We ran RPBE ΔSCF on r2SCAN+rVV10 geometries on a C atom (in C8H13Pt; bonded to 3 H and Pt) of reacted Pt(MeCp)Me3 (split into C8H13Pt (on Ta) and CH3 (on Ta)) on bare Ta(110) (coverage 0.81 per nm²) (remark: its lab check passed, but had no case like this; other products may be lower) and found that its C 1s BE (vs. E<sub>F</sub>, one-point calibration to experiment) is 283.37 eV.